Computed values

HSE06-D3(BJ) on r2SCAN+rVV10 geometries run on parallel bilayer of CdI2-type ZnBr2 on SnS2 sliding from AbC AbC to AbC BcA stacking, stacking sequence read from the bottom up, capital letters denote anions, lattice-matched by strain (remark: not checked against measurements) finished: change in electrostatic potential difference across the slab (vacuum above minus vacuum below) = -15.0 mV, out-of-plane 2D switchable polarisation (magnitude of ΔPz/2) = 0.066 pC/m
rev-vdW-DF2 run on a bilayer of GaSe-type Ga2SeTe (Te-Ga-Ga-Se from the bottom) on ZrSe2 sliding from AbC AccA to AbC BaaB stacking, sites lettered from the bottom, anions in capitals, strained to a common lattice (remark: not checked against measurements; rough, as the gap is nearly or fully closed) finished: change in electrostatic potential difference across the slab (vacuum above minus vacuum below) = -21.0 mV, out-of-plane 2D switchable polarisation (magnitude of ΔPz/2) = 0.093 pC/m